Computed values

At the PBEsol ΔSCF on r²SCAN geometries level, S on Si's site in 4H-SiC (P63mc) (4H polytype, charge -2, on the Si site with 4 C at 1.88 to 1.89 Å, atom: S with 3 C at 1.86 to 2.33 Å, part of the defect) (remark: such values missed their lab check, which had only other elements) shows a core-level S 2p binding-energy shift (relative to S on C's site at charge +2) of -2.81 eV.

At the HSE06 hybrid DFT level, a silicon atom occupying a gallium lattice site complexed with a vacant zinc site (Si$_{\mathrm{Ga}}$–Va$_{\mathrm{Zn}}$) in InGaZnO$_4$ (indium gallium zinc oxide) (P2/m) (Ga and Zn ordered in rows, charge 0, spin 1/2, about C1 symmetry, nucleus: O with 2 Ga at 1.87 to 2.18 Å and 2 Zn at 2.01 to 2.03 Å, 2.54 Å from the atom with the most spin) (remark: this charge is never the stable one) shows a net p spin on the atom (in its PAW sphere) of 0.067 electrons.

At the HSE06 on r²SCAN+rVV10 geometries level, antipolar Pbca-Hf$_{0.5}$Zr$_{0.5}$O$_2$ with 6.25% of the host cations replaced by aluminum and 6.25% by tantalum (stress-free, one quasi-random Hf14Zr14Al2Ta2O64 cell) (remark: not checked against measurements) shows a highest filled level relative to the polar Pca21 phase's (aligned at the anions) of -0.06 eV and a lowest empty level relative to the polar Pca21 phase's (aligned at the anions) of -0.15 eV.

At the r²SCAN+rVV10 level, wurtzite-type AlN with magnesium substituted on 16.7% and tantalum on 8.33% of the cation sites ((0001) film at +2% biaxial strain, one quasi-random Al36Mg8Ta4N48 cell, single domain) (remark: not checked against measurements) shows an elastic constant C11 of 312 GPa, an elastic constant C12 of 112 GPa, an elastic constant C13 of 111 GPa, an elastic constant C33 of 226 GPa and an elastic constant C44 of 113 GPa.

At the r2SCAN meta-GGA level, a Si$_3$N$_4$/Si(001) stack (interface 2) (remark: one small model of the interface; the same calculation in HSE06 missed its lab check) shows a valence band offset (VBM of Si less that of amorphous Si3N4) of 1.09 eV and a conduction band offset (CBM of amorphous Si3N4 less that of Si) of 1.70 eV.

According to r²SCAN+rVV10, the added Hf atom (originally bonded to 6 F) on HfF$_4$(100) slab with one more HfF$_4$ unit (1.52 nm² cell) has a Bader charge of the Hf atom of 2.89 e and a length of the Hf atom's shortest bond to the surface of 2.07 Å.

According to ωB97M-V//ωB97X-D3(BJ), the gas-phase dissociative ionization e⁻ + IrO(OH)2 → Ir(OH)2 + O⁺ + 2 e⁻ (remark: not checked against measurements; includes a large, rough spin-orbit shift; a ground state's spin is unsure; spin-contaminated) has a thermochemical threshold energy at 0 K of 18.38 eV.

At the r²SCAN + T-matrix and Boltzmann transport level, a copper interstitial (Cu$_{\mathrm{i}}$) in zinc-blende Ge$_{0.5}$Si$_{0.5}$ (ordered model, charge +1, no free-carrier scattering, 1e20 defects/cm³, 300 K, relaxation-time approximation) (remark: this method missed its lab check on dopants that give free carriers; the real, disordered material conducts heat much less well; rough, as an atom is too loosely held to be harmonic) shows a phonon frequency (below which 50% of the heat is carried) of 2.2 THz and a phonon mean free path (below which 50% of the heat is carried) of 180 nm.

According to transition-state theory on HSE06-D3(BJ)//r²SCAN+rVV10, the reaction O-[C3H9Si]* + HfI4 → O-HfI3* + [C3H9Si]I at a full inhibitor layer of (dimethylamino)trimethylsilane (bound by SiMe3(NMe2) + H* → SiC3H9* + C2H7N; 2.5 per nm²), less one molecule per cell, on amorphous HfO2 with 6.7 OH per nm² (1.19 nm² cell, gas at 10 Pa) (remark: not checked against measurements; one patch of a glass that a learned potential made; with estimated vibrations) has a log10 of the net rate per site in s⁻¹, ignoring competing reactions (150 °C) of -5.7, a log10 of the net rate per site in s⁻¹, ignoring competing reactions (250 °C) of -2.1 and a log10 of the net rate per site in s⁻¹, ignoring competing reactions (350 °C) of 0.1.

According to one-shot HSE06 on r²SCAN+rVV10 orbitals and geometries, a free-standing (0001) film of 6 cation layers cut from layered hexagonal (P63/mmc) AlN (indexed on a 3.3 × 3.3 × 4.1 Å cell, bare) (remark: this method missed its lab check; the k-mesh can miss a band edge) has an ionisation energy (from the bulk band edge, mean of both faces) of 5.58 eV.

According to r²SCAN on r²SCAN+rVV10 geometries, a free-standing α-PbO$_2$-type (Pbcn) TiO$_2$(100) slab with 6 cation layers (indexed on a 4.5 × 5.5 × 4.9 Å cell, bare) (remark: not checked against measurements) has a surface energy (mean of both faces) of 1.5 J/m2 and a magnitude of the difference between its faces' vacuum levels of 0.00 eV.

According to r²SCAN ΔSCF on r²SCAN+rVV10 geometries, an O atom (in ClMoO2; bonded to Mo) of reacted MoO2Cl2 (split into ClMoO2 (on F, O and Zn) and Cl (on Zn)) on fluorinated wurtzite ZnO(10-10), with 11.9 F per nm² (coverage 0.75 per nm²) (remark: its lab check passed, but had no case like this; the surface is metastable, as it has a lower form; other products may be lower) has an initial-state part of the O 1s shift (relative to the substrate's own line) of 0.74 eV.

At the r²SCAN+rVV10 level, the reaction Si-O + H2O → Si-OH + H-O of one molecule with one Si-O bond in Si$_{22}$C$_{22}$O$_{33}$H$_{66}$ model of organosilicate glass (SiCOH) with a methyl-to-silicon ratio of 1 (at one 1.62 Å bond picked as typical, with the attacked Si bonded to 3 O and 1 C, and the leaving O to 2 Si at an angle of 168° to the bond) (remark: the glass is a bond-switching model) shows a zero-point correction to the energy of the molecule beside the bond before it reacts (relative to the free gas and the empty glass) of 0.11 eV, a zero-point correction to the transition-state energy (relative to the free gas and the empty glass) of 0.02 eV and a zero-point correction to the reaction energy (from the free gas and the empty glass) of 0.11 eV.

According to r²SCAN+rVV10, HfO$_2$ in the tetragonal P42/nmc phase with 6.25% cerium substitution on the cation sublattice (clamped to the polar phase's (001) plane at 0% biaxial strain, in its own lowest orientation, one quasi-random Hf30Ce2O64 cell) has a mean Born effective charge of Ce of 5.35 e, a mean Born effective charge of Hf of 5.29 e and a mean Born effective charge of O of -2.65 e.

At the scalar-relativistic Hartree-Fock level, a neutral Ti atom interacting with a neutral Sb atom in vacuum (lowest electronic state found, relative to the separate atoms) (remark: not checked against measurements) shows an interaction energy (1.2 Å apart) of 81.34 eV, an interaction energy (1.3 Å apart) of 55.47 eV, an interaction energy (1.4 Å apart) of 38.45 eV, an interaction energy (1.5 Å apart) of 26.49 eV, an interaction energy (1.6 Å apart) of 18.34 eV and an interaction energy (1.8 Å apart) of 8.949 eV.

At the HSE06 ΔSCF on r²SCAN+rVV10 geometries level, a surface Si atom (bonded to 3 Si, and to Al of the adsorbate; 0.2 Å below the adsorbate-free surface's top heavy atom) beside intact adsorbed AlMe2(OiPr) on clean (100) surface of silicon with p(2×2) ordering of buckled dimers (coverage 0.85 per nm²) (remark: its lab check passed, but had no case like this; at best metastable, as a reacted form is lower) shows a core-level Si 2p3/2 binding energy (from the vacuum level of the adsorbate-free surface, calibrated to one measured line) of 103.89 eV and a core-level Si 2p3/2 binding-energy shift (relative to the substrate's own line) of -0.40 eV.